Simulation summary

compound, symmetry, case, method, remark, ΔE relative to the P4mm configuration [meV/atom]
CsKNa2Te2, P2_1/m, -, r²SCAN, -, -4.505
Na2Bi2O2SSe, Cmm2, Cmm2 ordered phase, vdW-DF-cx, doubtful: it includes the strain energy of another functional's geometry, 1.577
LuScNb2Si2, Pmma, -, HSE06, doubtful: it includes the strain energy of another functional's geometry, 1.405
MgTaPtAu, P4/mmm, -, PET-OMat-S (machine-learned potential), -, 11.47
K2Mg2SbBi, P2_1/m, -, r²SCAN, -, -0.323
Sc2YAlN4, Cm, -, BLYP, doubtful: it includes the strain energy of another functional's geometry, -40.52
Re2AlGaSi2, Pmma, -, RPA@r2SCAN, -, 5.651
Sr2Ag2SeTeF2, Cmm2, -, rev-vdW-DF2, doubtful: it includes the strain energy of another functional's geometry, 0.665
Tl2Ag2SeS, Pmma, -, PBEsol, -, 2.329
TaNbWMo, Imm2, -, LDA, doubtful: it includes the strain energy of another functional's geometry, 1.030
Cs2Ca2PAs, P2_1/m, -, PBEsol, -, -0.486